mercury thioindate (I4_1/amd), neutral V_{In}, 28-atom cell
functional: PBEsol+SOC
remark: doubtful: the moment doesn't fit the electron count, so bands are partly filled on this k-mesh
net spin moment of the cell: 1.758 μB
largest spin moment on one atom: 0.196 μB
largest orbital moment on one atom, in size: 0.006 μB

CsMgTlTe2 (C2/m)
functional: PBEsol+D3(BJ)
remark: doubtful: it includes the strain energy of another functional's geometry
energy of formation: -0.68 eV per atom

InHS (P-1), neutral V_{H}, 24-atom cell
functional: DD-r²SCANH
calculated widest gap near the Fermi level: 2.872 eV
calculated gap between filled and empty levels: 2.872 eV
net spin moment of the cell: 1 μB

ZrTeS4 (P2/m), sheet, 4 layers
functional: MACE-MPA-0+D3(BJ) (machine-learned potential)
cleavage energy: 0.27 J/m²